DFT results

Within r2SCAN, Nb3Mn3BeSi2 (space group P-62m) is found to have a maximum local magnetic moment of 3.13 Bohr magnetons, a μ_0M of 0.74 T, an abs((N_↑ − N_↓)/(N_↑ + N_↓)) at E_F of 46 % and an energy advantage of parallel spin alignment over the best alternative arrangement of 39 meV per magnetic atom.
Ti3Mn2 (space group I4/mmm) was studied in r2SCAN+rVV10, where its maximum local magnetic moment equals 1.23 Bohr magnetons, its μ_0M equals 0.06 T and its abs((N_↑ − N_↓)/(N_↑ + N_↓)) at E_F equals 81 %.
cubic Be4 Ti1 V1 (space group F-43m) was studied in r2SCAN, where its maximum local magnetic moment equals 1.81 Bohr magnetons, its μ_0M equals 0.51 T, its abs((N_↑ − N_↓)/(N_↑ + N_↓)) at E_F equals 57 % and its energy advantage of parallel spin alignment over the best alternative arrangement equals 15 meV per magnetic atom.
trigonal Al3 Fe3 Li2 O18 Ti2 Zr2 (space group P321) was studied in r2SCAN, where its maximum local magnetic moment equals 3.62 Bohr magnetons, its μ_0M equals 0.00 T and its energy advantage of parallel spin alignment over the best alternative arrangement equals -318.2 meV per magnetic atom.
orthorhombic Co2 Hf1 O6 Sn1 (space group Pmn21) was studied in r2SCAN+U+rVV10, where its maximum local magnetic moment equals 2.49 Bohr magnetons, its μ_0M equals 0.00 T and its energy advantage of parallel spin alignment over the best alternative arrangement equals -49 meV per magnetic atom.
Within r2SCAN, orthorhombic ordered Li2BaFeAlAs2.5P0.5 (space group Pmm2) is found to have a maximum local magnetic moment of 2.79 Bohr magnetons, a μ_0M of 0.00 T, an abs((N_↑ − N_↓)/(N_↑ + N_↓)) at E_F of 0.00 % and an energy advantage of parallel spin alignment over the best alternative arrangement of -362 meV per magnetic atom.
Within r2SCAN, rhombohedral Fe6 Ge4 Li1 (space group R-3m) is found to have a maximum local magnetic moment of 2.58 Bohr magnetons, a μ_0M of 0.00 T, an abs((N_↑ − N_↓)/(N_↑ + N_↓)) at E_F of 0.00 % and an energy advantage of parallel spin alignment over the best alternative arrangement of -30 meV per magnetic atom.
Within r2SCAN, monoclinic Gd4 O5 (space group C2/m) (remark: the magnetic order is undecided) is found to have a maximum local magnetic moment of 6.87 Bohr magnetons, a μ_0M of 0.00 T and an energy advantage of parallel spin alignment over the best alternative arrangement of -20 meV per magnetic atom.
Within r2SCAN+U, triclinic O6 Pd1 V2 Zn1 (space group P1) (remark: the magnetic order is undecided) is found to have a maximum local magnetic moment of 0.75 Bohr magnetons, a μ_0M of 0.10 T, an abs((N_↑ − N_↓)/(N_↑ + N_↓)) at E_F of 20 % and an energy advantage of parallel spin alignment over the best alternative arrangement of 1 meV per magnetic atom.
Within r2SCAN, rhombohedral Cu1 O3 V1 (space group R-3c) is found to have a maximum local magnetic moment of 0.51 Bohr magnetons, a μ_0M of 0.00 T and an abs((N_↑ − N_↓)/(N_↑ + N_↓)) at E_F of 100 %.
Within r2SCAN, Ca3Hf2Ge (space group Fd-3m) is found to have a maximum local magnetic moment of 0.65 Bohr magnetons, a μ_0M of 0.00 T, an abs((N_↑ − N_↓)/(N_↑ + N_↓)) at E_F of 0.00 % and an energy advantage of parallel spin alignment over the best alternative arrangement of -349 meV per magnetic atom.
hexagonal Co1 Ni2 O3 (space group P63/mmc) was studied in r2SCAN+U, where its maximum local magnetic moment equals 2.58 Bohr magnetons, its μ_0M equals 0.00 T and its energy advantage of parallel spin alignment over the best alternative arrangement equals -86 meV per magnetic atom.
triclinic Fe1 In1 O5 Pt1 (space group P1) was studied in r2SCAN+U, where its maximum local magnetic moment equals 3.99 Bohr magnetons and its energy advantage of parallel spin alignment over the best alternative arrangement equals -124 meV per magnetic atom.
Sc2MnCo5B2 (space group P4/mbm) was studied in r2SCAN (remark: the magnetic order is undecided), where its maximum local magnetic moment equals 3.40 Bohr magnetons, its μ_0M equals 0.00 T, its abs((N_↑ − N_↓)/(N_↑ + N_↓)) at E_F equals 0.00 % and its energy advantage of parallel spin alignment over the best alternative arrangement equals -4.6 meV per magnetic atom.
rhombohedral Ba1 Ca2 F4 H1 Mn1 P1 (space group R3m) was studied in r2SCAN, where its maximum local magnetic moment equals 3.22 Bohr magnetons, its μ_0M equals 0.00 T and its energy advantage of parallel spin alignment over the best alternative arrangement equals -226 meV per magnetic atom.
Nb4Fe5Sb4 (space group P-43m) was studied in r2SCAN, where its maximum local magnetic moment equals 2.06 Bohr magnetons, its μ_0M equals 0.11 T and its abs((N_↑ − N_↓)/(N_↑ + N_↓)) at E_F equals 11 %.